Computed values

At the r²SCAN+rVV10 level, PtTl2S2 in Cmc21 shows a net magnetic moment of 0.00 μB/atom.
According to DFT-r2SCAN, Nb3GeH in P42/mmc has a phonon-limited resistivity at 300 K of 101.0 μΩ cm.
At the r²SCAN+rVV10 level, CdHgGeSe4 in I-4 shows a mean electron effective mass of 0.13 m_e.
At the DFT-r2SCAN level, MgBCH in P2/c shows a formation energy of -0.22 eV/atom.
At the DFT-r2SCAN level, V2PbO6 in R3 shows a net magnetic moment of 0.00 μB/atom.
At the DFT-r2SCAN level, Zn2HfTiN4 in I-4 shows a mean electron effective mass of 0.76 m_e.
According to r²SCAN+rVV10, YOS in I4/mmm has a net magnetic moment of 0.00 μB/atom.
Experimentally, BP (F-43m) has a formation enthalpy of -29 kcal/mol (cubic, 295 K, from violet phosphorus). At the r²SCAN+rVV10 level, zinc-blende BP in F-43m shows a formation energy of -0.49 eV/atom.
At the r²SCAN+U level, FeCoTl2O6 in R3 shows a mean electron effective mass of 0.34 m_e.
At the DFT-PBEsol level, Lu4NiGa12 in Im-3m shows a mean linear thermal expansion at 300 K in the full quasi-harmonic approximation by PBEsol of 17.4 10⁻⁶/K and a share of the other modes' expansion at 300 K that stiffening modes cancel, by PBEsol of 0.0 %.
At the r²SCAN+rVV10 level, Ag3CuI3Br in R3m shows a density of 5.64 g/cm³, an energy above competing phases of 42 meV/atom and a cohesive energy of 2.69 eV/atom.
At the a learned potential, quasi-harmonic to first order, on a structure that the potential relaxed and DFT didn't level, Bi3CoZr5 in P63/mcm shows a thermal expansion along c at 300 K by a learned potential of 13.2 10⁻⁶/K.
According to DFT-r2SCAN, AgMnSb in P4/nmm has a formation energy of -0.06 eV/atom.
According to DFT-r2SCAN, Cu2CsS2 in I4/mmm has a formation energy of -0.70 eV/atom.
At the r²SCAN+rVV10 level, MgCaC in P4/nmm shows a net magnetic moment of 0.00 μB/atom.
According to r²SCAN+rVV10, CuZrTaS5 in P21/m has an electrons' least distance to the next band, among the states near their edge of 0.07 eV, a holes' least distance to the next band, among the states near their edge of 0.11 eV, a hole mass in the lightest direction within the layers of 0.58 mₑ and a ratio of the heaviest to the lightest hole mass within the layers of 3.4.
According to DFT-r2SCAN, NaAsF6 in R-3 has an electronic permittivity of 1.90.
At the DFT-r2SCAN level, Ca2C in C2/m shows a net magnetic moment of 0.00 μB/atom.
At the DFT-r2SCAN level, LiNi3Sn2 in P6/mmm shows a resistivity at 300 K of a square wire 8 nm wide in r2SCAN of 11.5 μΩ cm.
At the DFT-HSE06 level, InCl3 in P63/mcm shows a calculated least direct gap of 4.77 eV.
According to DFT-r2SCAN, KNaSn2O3 in R32 has a volume of 19.3 Å³/atom.
At the r²SCAN+rVV10 level, ZrNaNSe in Pmmn shows a lowest optical vibration of 80 cm⁻¹, a highest vibration at Γ, with the longitudinal shift of 632 cm⁻¹ and a total width of the hyperbolic ranges of 353 cm⁻¹.
According to DFT-r2SCAN, GaV3C2 in P63/mmc has a formation energy of -0.60 eV/atom.
According to r²SCAN, of the electrons alone, at long wavelengths, ordered Hg0.5Cd0.5S in R-3m has a birefringence of 0.746 and a refractive index of 2.478.